DFT results

We ran DFT-HSE06 on an added Br atom (bonded to 1 Si at 2.23 Å; 1.5 Å into the amorphous SiO2 from the Si0.75Ge0.25/SiO2 interface at the channel's lower face) at a Si dangling bond (backed by two Ge and one O) with added Br (charge 0; 0.6 Å into the amorphous SiO2 from the Si0.75Ge0.25/SiO2 interface at the channel's lower face) in a stack of HfO2/SiO2/Si0.75Ge0.25(001) (channel strained to Si) (remark: one small model of the interface; the alloy is an ordered stand-in) and found that its ground-state Br partial charge from intrinsic atomic orbitals is -0.21 e.